Computed values

r2SCAN+rVV10 run on In2HfGeTe6 (P21/m) finished: calculated density = 6.62 g/cm^3, signed distance to the hull of all other phases (positive above) = 38 meV/atom, cohesion energy = 3.59 eV per atom, N(EF) = 0.16 per eV per atom
r²SCAN run on beta-Mn-type Mo3Al2C finished: calculated density = 7.30 g/cm^3, signed distance to the hull of all other phases (positive above) = 61 meV/atom, cohesion energy = 5.48 eV per atom, N(EF) = 0.61 per eV per atom
r2SCAN+rVV10 run on CdO (F-43m) finished: calculated density = 6.61 g/cm^3, signed distance to the hull of all other phases (positive above) = 130 meV/atom, cohesion energy = 3.27 eV per atom [experiment: CdO (Fm-3m): density 8.11 g/cm³ (specific gravity); CdO (rock salt, Fm-3m): cohesive energy 147.5 kcal/mol]
r²SCAN run on BaTi18N18 (P4/mmm) finished: calculated density = 5.12 g/cm^3, signed distance to the hull of all other phases (positive above) = 67 meV/atom, cohesion energy = 6.49 eV per atom, N(EF) = 0.41 per eV per atom